First-principles data

We ran r2SCAN shifted to the HSE06 gap on H4K3Rb in I4/mmm and found that its refractive index n (λ → ∞) is 1.59, its ion-clamped dielectric constant is 2.52, its real refractive index (589 nm) is 1.63, its optical anisotropy Δn in the long-wavelength limit is 0.002, its birefringence (λ = 589 nm) is 0.002 and its Abbe coefficient is 18.
We ran r2SCAN shifted to the HSE06 gap on CaCr2O8Pb in P-3m1 and found that its refractive index n (λ → ∞) is 2.04, its ion-clamped dielectric constant is 4.14, its real refractive index (589 nm) is 2.12, its optical anisotropy Δn in the long-wavelength limit is 0.029, its birefringence (λ = 589 nm) is 0.060 and its Abbe coefficient is 15.
We ran r2SCAN+U shifted to the HSE06 gap on Cr3Mn3O8 in C2/m and found that its refractive index n (λ → ∞) is 2.14, its ion-clamped dielectric constant is 4.56, its real refractive index (589 nm) is 2.22, its optical anisotropy Δn in the long-wavelength limit is 0.100, its birefringence (λ = 589 nm) is 0.139 and its energy at which direct absorption first reaches 1 per micrometre is 2.91 eV.
We ran r2SCAN+rVV10 shifted to the HSE06 gap on Au2PaRb2Te4 in C2/m and found that its refractive index n (λ → ∞) is 2.69, its ion-clamped dielectric constant is 7.22, its real refractive index (589 nm) is 3.00, its optical anisotropy Δn in the long-wavelength limit is 0.488, its birefringence (λ = 589 nm) is 0.431 and its energy at which direct absorption first reaches 1 per micrometre is 1.60 eV.